First-principles data

r2SCAN gives yttrium incorporated on the vanadium sublattice (Y(V)) in VN (P-6m2) (remark: not checked against measurements; a structure wasn't relaxed in its final electronic state) a heat of solution of yttrium (references: bulk Y and bulk V) of 3.80 eV. PBEsol on r2SCAN geometries gives Ta on Al's site in ScAl (Pm-3m) (rich limits set by the pure elements or spontaneous vacancies, ignoring other compounds) (remark: not checked against measurements) a Ta impurity formation energy in the Sc-rich limit, referenced to bulk Ta of -0.25 eV and a Ta impurity formation energy in the Al-rich limit, referenced to bulk Ta of 0.69 eV.